ordinary germanium-germanium bond near the boundary between nitridated GeO₂ and the Ge(001) surface, 1.1 Å into the Ge from interface 2, at a site bonded to 3 Ge + 1 N / r2SCAN meta-GGA (remark: one site in one model; shallow levels aren't counted) / charge state of lowest formation energy over the whole Ge band gap 0.00 e